Q: What does r2SCAN0 give for CsSiS3 [P-1] (+1.5% uniaxial strain along [100])?
A: The computed direct gap Eg,dir is 4.459 eV.